DFT results

When Zr₂Pt₂Se₇Te (P3m1, no. 156) (uniaxial [11̄00] strain of +1.5%, laterally clamped) is calculated with r²SCAN+rVV10, the density of states within about 0.4 eV of the Fermi energy is 0.201 states/eV per atom.

When TiTa₂AlC₂ (P6₃/mmc, no. 194) is calculated with LAK, the density of states within about 0.4 eV of the Fermi energy is 0.267 states/eV per atom.

When TaMn2Ga (P4/mmm) is calculated with PBEsol+SOC, the density of states within about 0.4 eV of the Fermi energy is 0.689 states/eV per atom, the maximum site-projected spin moment is 1.474 Bohr magnetons and the largest absolute orbital contribution to an atom's magnetic moment is 0.039 Bohr magnetons.

We ran optB88-vdW on Ca₂RuGa₃ (R3̄m, no. 166) and found that its density of states within about 0.4 eV of the Fermi energy is 0.612 states/eV per atom.